Calculated properties

r2SCAN ΔSCF on r2SCAN+rVV10 geometries run on (101)-oriented α-cristobalite SiO₂ with a single-silanol surface concentration of 4.9 × 10¹⁴ cm⁻², C atom (in C10H12HfLaO3; bonded to H, 2 C and La; one of 10 alike) of the adsorbed product of the step Hf-O-H* + LaCp3 → Hf-O-La(C5H5)2* + CpH (earlier: HfCl4 binds at O-H and loses Cl as HCl, then H2O replaces the grafted group's Cl with OH, releasing HCl (three times)), coverage 0.61 per nm² (remark: not checked against measurements; the product may have lower forms; less sure, as electrons probably drifted into a level that the hole pulls down) finished: core-level C 1s binding-energy shift (relative to C bonded to H, 2 C and La in gaseous LaCp3) = 0.10 eV, final-state (screening) part of the C 1s shift (relative to C bonded to H, 2 C and La in gaseous LaCp3) = -0.54 eV